formula  symmetry  method  remark  formation energy [eV per atom]
CuZnSn4O10  Amm2, No. 38  MACE-MPA-0 (machine-learned potential)  -  -1.55
Hf5CN4  R-3m  SCAN  doubtful: it includes the strain energy of another functional's geometry  -1.82